Computed values

formula; space group; system; theory; remark; CBM depth below vacuum [eV]
CaPS3; -; Se atom occupying a P lattice site in a sheet, substitution level 1/6; PBEsol; doubtful: the cell's symmetry or starting geometry may have kept it from a lower structure; 5.82
Sr2ScO3Cl; No. 129; (100) surface plane, 8.1 Å thick film; r²SCAN; -; 1.29
WSnS3Te; No. 44; (010) surface plane, 8.7 Å thick film; MVS; -; 4.61
MgPbS2; No. 166; (11-20) surface plane, 5.8 Å thick film; PBEsol; -; 4.01
Cs2CuBrCl6; No. 139; (100) surface plane, 3.7 Å thick film; LDA; -; 6.10
HfSnPtSe6; No. 8; two-dimensional (2D) nanosheet, 1-layer-thick film; r2SCAN+D3(BJ); -; 4.85
AlGeP; No. 156; (11-20) surface plane, 9.8 Å thick film; HSE06; -; 4.54
Cs2IrOCl5; No. 63; (001) surface plane, 8.6 Å thick film; r²SCAN; -; 5.07